DFT results

O atom loss from gaseous SO(OH) to form S(OH) by PBE0-D3(BJ)//ωB97X-D3(BJ) (remark: not checked against measurements) => BDE at 0 K 4.96 eV
amorphous Si3N4 film surface with NH2 and NH site densities of 4.3 and 4.3 nm⁻², respectively, reaction Mo(CO)6 → MoC6O6(NH2)* (in which the surface's Si-N bond parts, with what it took from the surface in brackets) at a full inhibitor layer of acetic acid (bound by AcOH + NH2* → C2H3O2* + NH3; 4.3 per nm²), less one molecule per cell,, 1.16 nm² periodic slab model by optB88-vdW//r2SCAN+rVV10 (remark: not checked against measurements; its edge-sharing tetrahedra may be unusually reactive; one patch of a glass that a learned potential made; the slab has a lower form) => energy of the transition state with respect to the separated reactants 0.89 eV, barrier height measured from the adsorbed state 1.66 eV, inhibitor-induced shift in transition-state energy (inhibited minus uninhibited surface, each at its best site) -0.01 eV, reaction energy before product desorption, relative to the separated reactants -0.72 eV
diamond cubic Si (Fd-3m), Au on Si's site next to interstitial F, charge +1, spin 1/2, about Cs symmetry, nucleus: Si with 3 Si at 2.34 Å and 1 Au at 2.46 Å, with the most spin by r2SCAN on HSE06 geometries => net unpaired spin inside the atomic Voronoi polyhedron 0.279 electrons
gaseous ReCl3, name: rhenium trichloride by CCSD(T)//ωB97X-D3(BJ) (remark: not checked against measurements) => vertical ionization energy 8.87 eV, adiabatic IE 8.30 eV, EA (vertical) 2.51 eV
a 6-atom Ir cluster on bare GaN(10-10), unreacted with the surface by r2SCAN+rVV10 (remark: this method missed its lab check; a larger cell may hold a lower, longer shape; rests on an intact structure that is metastable against reacting with the surface; the flat form isn't level) => energy of the heaped or upright form less the flat-lying form 0.40 eV
gaseous BH3(py), name: trihydrido(pyridine)boron by ωB97M-V without VV10//ωB97X-D3(BJ) => permanent electric dipole moment 6.69 D
fluorinated wurtzite ZnO(10-10), with 11.9 F per nm², surface Zn atom (bonded to 3 F and O, and to Cl of the adsorbate; 1.4 Å below the adsorbate-free surface's top heavy atom; Zn-F 1.93 to 2.13 Å, Zn-O 2.05 Å, Zn-adsorbate Cl 2.30 Å) beside reacted HfCl4 (split into Cl3Hf (on F, O and Zn) and Cl (on Zn)), θ = 0.75 nm⁻² by r2SCAN on r2SCAN+rVV10 geometries (remark: the surface is metastable, as it has a lower form; other products may be lower) => Bader atomic charge q(Zn) in the electronic ground state 1.38 e, Bader charge of Zn with the core hole (hole charge included) 1.96 e
gas-phase dissociative electron attachment e⁻ + GaMe2(StBu) → GaMe(StBu) + CH3⁻ by ωB97M-V//ωB97X-D3(BJ) (remark: not checked against measurements) => thermodynamic threshold (T = 0 K) 3.11 eV
NaTl-type CdLi, r²SCAN geometry by r2SCAN + spin-orbit coupling => ρλ at constant λ 10.2 ×10⁻¹⁶ Ω m²
ZrO2:Te (12.5 cat%) in the monoclinic P21/c phase, zero pressure, one Zr28Te4O64 SQS by hybrid DFT (HSE06) (remark: not checked against measurements) => calculated energy gap (counting any defect levels) 3.96 eV
H atom loss from gaseous AlH2(NH3) to form AlH(NH3) by CCSD(T)//ωB97X-D3(BJ) (remark: not checked against measurements) => BDE at 0 K 2.50 eV
solid Cu(C14H28N3OS)2 (C14H28N3OS has SMILES CC(C)N(C(=O)N=C([S-])N(C(C)C)C(C)C)C(C)C), molecular crystal, space group P-1, 1 formula unit per primitive cell by PBE0-D4//rev-vdW-DF2 (remark: the same calculation in rev-vdW-DF2 missed its lab check on differences between like compounds) => vibrationless sublimation energy Δ_subE at 0 K 174.3 kJ/mol, latent heat of sublimation at 298 K 171.8 kJ/mol, D4 dispersion contribution to the static sublimation energy 197.4 kJ/mol